Computed values

When the (001) face of CaAs2 (Pnma, no. 62) (slab thickness = 5.2 Å) is calculated with HSE (remark: doubtful: it includes the strain energy of another functional's geometry), the surface formation energy is 0.67 J m⁻².
We ran mBEEF on the (110) face of AgAuSn (F-43m, no. 216) (slab thickness = 6.8 Å) (remark: doubtful: it includes the strain energy of another functional's geometry) and found that its surface formation energy is 0.70 J m⁻².